With HSE06 on r2SCAN geometries, we obtain for a Ga atom (bonded to 4 O; 3.23 Å from the defect) at interstitial H (charge -1; as H on metal; nearest metals Zn at 1.6 Å, In at 1.9 Å, Zn at 2.9 Å, In at 3.1 Å and Ga at 3.2 Å) in a-InGaZnO4 (cooling rate 270 K/ps) (remark: such values missed their lab check; a learned potential made the glass; usually not the lowest form at this charge) a quadrupole coupling C_Q of ⁷¹Ga of 18.9 MHz.